Computed values

| Formula | System | Functional | Remark | Result |
|---|---|---|---|---|
| a single Ti adatom on Ir(111) under 3% of biaxial tension | - | r2SCAN+rVV10 | - | nearest Ir neighbor distance in the transition-state geometry of the most favorable hop 2.28 Å; elevation above the unadsorbed surface's outermost atom at the activated state of the easiest hop 1.68 Å; Bader charge at the saddle point of the lowest-barrier hop 1.34 e; abs(μ_spin) on the adatom (Hirshfeld, easiest-hop saddle) 0.00 Bohr magnetons |
| NiCl2 adsorbed on Ni-terminated δ-Ni2Si(100) (axes b < a < c) precovered with 9.6 O per nm² | 1.05 nm² cell | rev-vdW-DF2 | the surface itself rearranges; an adsorbed state may be short-lived; it may split as it lands; the layer has a lower arrangement that the search missed; may include a further rebuilding of the surface | net adsorbate charge (Bader partitioning of the electron density) -0.76 e; Δφ on adsorption -0.09 eV; highest harmonic wavenumber of the adsorbate 307 cm⁻¹ |
| H_i in a-In-Hf-Zn-O (In:Hf:Zn = 3:1:2) | Δμ = 0 relative to ½H₂, EF = CBM, sample 6 with 145 atoms | HSE06 (relaxed in HSE06) | a learned potential made the glass; not checked against measurements | E_form (q = +1, most stable site) -1.21 eV; formation energy at the energetically preferred site for net charge -1, taking only the hydride form for the -1 state 0.33 eV |
| gaseous InMe2(O2CH) | name: (formato)dimethylindium | binary-encounter-Bethe (BEB) theory on G0W0 levels//ωB97X-D3(BJ) | not checked against measurements | ionization rate constant Kiz for Maxwellian electrons at Te = 2 eV 2.9e-16 m³/s; ionization rate constant Kiz for Maxwellian electrons at Te = 3 eV 2.6e-15 m³/s; ionization rate constant Kiz for Maxwellian electrons at Te = 5 eV 1.8e-14 m³/s; ionization rate constant Kiz for Maxwellian electrons at Te = 10 eV 1e-13 m³/s |
| binding of C₆H₄O₂²⁻ to [V(H₂O)₆]³⁺ in water to give [V(C₆H₄O₂)(H₂O)₄]⁺ and 2 H₂O | ligand, in any protonation state: catecholate | LC-ωPBE-D3(BJ)/SMD//B3LYP-D4 with no outer waters | the same calculation in ωB97M-V/SMD missed its lab check; the method's mean absolute error on like measurements is 10.4 log units | log10 of the complex formation constant at 25 °C 45.8 |
| Zn₂SiO₄ with an amorphous structure | reaction Zn-O + HCl → Zn-Cl + H-O of one molecule with one Zn-O bond, for one 3.36 Å bond chosen for a low-energy transition state, attacked Zn bonded to 3 O, leaving O bonded to 1 Si and 2 Zn at 64°, 113° and 139° to that bond | r2SCAN on r2SCAN+rVV10 geometries | the same calculation in r2SCAN+rVV10 missed its lab check on reaction energies; a learned potential made the glass; other bonds change too; the search is unsure in glasses with a metal; the molecule falls apart with no barrier; the attacked bond doesn't fully break; counted from a lower form of the glass | E(product) − E(empty glass) − E(free molecule) -1.66 eV |
| gaseous ClF5 | name: chlorine pentafluoride | binary-encounter-Bethe (BEB) theory on G0W0 levels//ωB97X-D3(BJ) | not checked against measurements | electron energy at the ionization cross section maximum 117 eV |
| clean hexagonal La₂O₃(0001) | Xe atom (bonded to La of the surface) of reacted XeF2 (split into Xe (on La) and 2 × F (on La)), areal coverage of 0.83 per square nanometer | r2SCAN ΔSCF on r2SCAN+rVV10 geometries | not checked against measurements; other products may be lower; a little less sure, as it converged slowly | Xe 3d5/2 BE shift from Xe with 2 bonded F neighbors in XeF₂ vapor -3.55 eV; final-state relaxation contribution to the Xe 3d5/2 chemical shift from xenon bonded to 2 fluorine atoms in the free XeF₂ molecule -1.06 eV |